DFT results

Ge<sub>3</sub>Si<sub>5</sub>Sn<sub>6</sub> (Cm), Sb<sub>Sn</sub> (site 2 of 6), Sb doping level: 8.33%
functional: r2SCAN
unit cell dimension a: 18.40 angstrom
b-axis lattice constant: 4.256 angstrom
cell length c: 10.21 angstrom
average bond length at the dopant site (4 nearest neighbors): 2.776 angstrom
relative variation of the volume per atom: 0.405 %

PbSeSnTe (R3m), Br<sub>Te</sub>, 1 out of 7
functional: PBEsol
unit cell dimension a: 4.383 angstrom
cell length c: 21.68 angstrom
average bond length at the dopant site (6 nearest neighbors): 3.253 angstrom
relative variation of the volume per atom: 0.318 %